Computed values

clean Pt(111), one impact of a neutral 14.3 eV Xe atom, incident at 45° from the normal, on a line that passes 1.61 Å from Pt at the top and 1.20 Å from Pt at the top, slab at 0 K / r2SCAN molecular dynamics (remark: not checked against measurements; one trajectory, not a mean) / exit energy of the reflected Xe: 8.03 eV / reflected Xe energy as a percentage of its incident energy: 56.1 % / Xe reflection angle (from the surface normal): 53 deg / total scattering angle of reflected Xe with respect to the incident beam direction: 82 deg